First-principles data

When Pt substituting for Si in zinc-blende silicon carbide ([defect] = 1×10²⁰ cm⁻³, q = +2, ignoring scattering from mobile carriers) is calculated with r2SCAN + T-matrix and Boltzmann transport (remark: this method missed its lab check on dopants that give free carriers), the average phonon-defect scattering rate at 2 THz due to the mass difference only is 3.8 ns⁻¹, the average phonon-defect scattering rate at 3 THz due to the mass difference only is 51 ns⁻¹, the average phonon-defect scattering rate at 4 THz due to the mass difference only is 780 ns⁻¹, the average phonon-defect scattering rate at 6 THz due to the mass difference only is 130 ns⁻¹, the average phonon-defect scattering rate at 8 THz due to the mass difference only is 64 ns⁻¹ and the average phonon-defect scattering rate at 12 THz due to the mass difference only is 63 ns⁻¹.